Simulation summary

r2SCAN predicts that BaZnO2 (barium zincate) (P3_121) has a calculated density of 5.80 g/cc, an energy relative to the most stable decomposition products of -11 meV/atom and an E_coh per atom of 4.56 eV per atom.